When orthorhombic Cd₄HgS₄Te [Imm2, No. 44] is calculated with DFT (LDA) (remark: doubtful: it includes the strain energy of another functional's geometry), the formation enthalpy is -0.49 eV/atom.

When trigonal GaBAs₂ [P3m1, No. 156] ((0001) in-plane biaxial strain of +2.4%) is calculated with TM (remark: doubtful: the gap is so narrow that the bands may be crossed or inverted), the theoretical band gap is 0.11 eV.

We ran DFT-HSE06 on monoclinic ordered Mo₀.₅W₀.₅Pt₅ [C2/m, No. 12] and found that its formation enthalpy is -0.24 eV/atom.

We ran DFT (LDA) on cubic HfMnCuRh [F-43m, No. 216] (cell parameters taken from HfMnIrRh) and found that its theoretical band gap is 0.00 eV.

When Ca4PbO5 [I4/m] is calculated with DFT-PBEsol, the cell volume per atom is 14.4 Å^3/atom.

When rhombohedral Mo₂TaVC₄ [R-3m, No. 166] is calculated with DFT-r2SCAN, the electronic DOS in a window of about ±0.2 eV centered on the Fermi energy is 0.528 states/eV per atom.

When rhombohedral PbCdSeTe [R3m, No. 160] is calculated with DFT (LDA) (remark: without LO-TO splitting), the highest phonon wavenumber at q = 0 (without LO–TO splitting) is 136 cm-1.

When orthorhombic CdSiPAs [I2₁2₁2₁, No. 24] is calculated with DFT-PBEsol, the formation enthalpy is -0.14 eV/atom.